Computed values

bare amorphous InGaZnO4, Mo atom (in ClMoO2; bonded to 2 O and Cl, and to O of the surface) of reacted MoO2Cl2 (split into ClMoO2 (on Ga and O) and Cl (on Zn)), coverage 0.86 per nm² by PBEsol ΔSCF on r²SCAN+rVV10 geometries (remark: its lab check passed, but had no case like this; one small patch, and a learned potential made the glass; its calibration, in a metal, may not carry over; other products may be lower; less sure, as electrons probably drifted into a level that the hole pulls down; functionals disagree widely; less sure for a transition metal in a compound) → core-level Mo 3d5/2 binding energy (from the vacuum level of the adsorbate-free surface, calibrated to one measured line) 238.20 eV
reaction NbBr$_5$(g) + 13/8 Si$_2$H$_6$(g) → NbSi$_2$(s) + 5/4 SiBr$_4$(g) + 39/8 H$_2$(g), per NbBr$_5$ consumed by r²SCAN+rVV10//rev-vdW-DF2 (remark: this method missed its lab check, putting depositions too far uphill) → electronic reaction energy -2.26 eV, reaction free energy with each gas at 1 bar (200 °C) -3.97 eV, reaction free energy with each gas at 1 bar (300 °C) -4.29 eV, reaction free energy with each gas at 1 bar (400 °C) -4.61 eV